Computed values

According to r²SCAN+rVV10, hexagonal Hf (0001) on top of tetragonal Si3Ge (112) [diamond structure (110)] (remark: this method failed a lab check: work of separation) has a work of separation W_sep of 3.63 J/m².

According to r²SCAN+rVV10 with HSE06 band edges, the monoclinic BaTi2O5 (10-1)/rhombohedral NaInSe2 (10-14) interface has a hole barrier from BaTi2O5 into NaInSe2 of -0.92 eV and an electron barrier from NaInSe2 into BaTi2O5 of 0.87 eV.

According to r²SCAN+rVV10, monoclinic NbSb2 (001) on top of hexagonal MnBi (10-10) has a work of separation W_sep of 1.49 J/m², a minimum distance across the interface d_min of 2.74 angstrom and a Φ(NbSb2) − Φ(MnBi) of -0.65 eV.

At the r²SCAN+rVV10 level, Fm-3m MgO(100) on Fm-3m TiN(100) (remark: this method missed its lab check) shows a static relative permittivity of the film normal to the interface of 9.83.

At the r²SCAN+rVV10 level, Fm-3m ZrN(100) on P213 RuSi(100) (remark: this method failed a lab check: work of separation) shows a work of separation W_sep of 3.49 J/m².

According to r²SCAN+rVV10 with HSE06 band edges, monolayer MoSSe (Se side down) on Ti(11-20) (remark: the sheet didn't stay whole; this method failed a lab check: a barrier's change between two contacts, against spectra) has a Schottky barrier to the conduction band of 1.03 eV and a Schottky barrier to the valence band of 0.917 eV.

According to HSE06+SOC, the AlP0.0625As0.9375/In0.1875Al0.5Ga0.3125P interface, coherently strained to (110)-oriented GaAs has an electron barrier from AlP0.0625As0.9375 into In0.1875Al0.5Ga0.3125P of 0.017 eV, a hole barrier from AlP0.0625As0.9375 into In0.1875Al0.5Ga0.3125P of 0.084 eV, a calculated bandgap of AlP0.0625As0.9375 of 1.986 eV and a calculated bandgap of In0.1875Al0.5Ga0.3125P of 2.087 eV.

At the r²SCAN with HSE06's opening level, a-SiO2/largely crystalline HfO2 with a mixed ZrO_x–GeO_x layer (75% Zr, 25% Ge) (remark: a learned potential made the glass) shows a calculated bandgap (slab calculation) of 5.049 eV.

At the r²SCAN+rVV10 level, Fm-3m Rh2P(110) on F-43m GaN(110) (remark: this method failed a lab check: work of separation) shows a work of separation W_sep of 1.95 J/m².

At the r²SCAN with HSE06 band edges level, MgIr2 on 4H-SiC(000-1) (remark: this method failed its lab check) shows a Schottky barrier to the conduction band of 1.03 eV and a Schottky barrier to the valence band of 2.11 eV.

According to r²SCAN+rVV10, a film of Sn (100) on anatase-type TiO2 (101) has an interface distance d_int of 2.38 angstrom.

At the r²SCAN+rVV10 level, tetragonal CdSiAs2 (110) on top of tetragonal CdGeAs2 (110), lattice match 3 shows an ideal work of separation of 0.97 J/m², a closest atomic contact across the interface of 2.35 angstrom and an interface dipole Δ of -0.02 eV.

According to r²SCAN+rVV10 with HSE06 band edges, the orthorhombic MgSiN2 (100)/orthorhombic PbZrO3 (100) interface has a hole barrier from MgSiN2 into PbZrO3 of -0.41 eV and an electron barrier from PbZrO3 into MgSiN2 of 1.64 eV.

According to HSE06+SOC, MgSe0.5625Te0.4375/Hg0.625Mg0.375Se on GaSb(001) has an electron barrier from MgSe0.5625Te0.4375 into Hg0.625Mg0.375Se of -1.750 eV, a hole barrier from MgSe0.5625Te0.4375 into Hg0.625Mg0.375Se of -0.175 eV, a calculated bandgap of MgSe0.5625Te0.4375 of 2.847 eV and a calculated bandgap of Hg0.625Mg0.375Se of 0.922 eV.

At the HSE06+SOC level, the Ge0.125Si0.875/Ge interface, coherently strained to (001)-oriented Si shows an electron barrier from Ge0.125Si0.875 into Ge of 0.361 eV, a hole barrier from Ge0.125Si0.875 into Ge of -0.928 eV, a calculated bandgap of Ge0.125Si0.875 of 1.022 eV and a calculated bandgap of Ge of 0.455 eV.

At the r²SCAN with HSE06 band edges level, AlTc on amorphous HfO2 (remark: a learned potential made the glass; doubtful) shows a Schottky barrier to the valence band of 4.151 eV.